ZrPd2In, (110) film, about 7 Å thick, with Al for the outermost In by r2SCAN (remark: doubtful) => density of states within about 0.2 eV of the Fermi level 0.644 states/eV per atom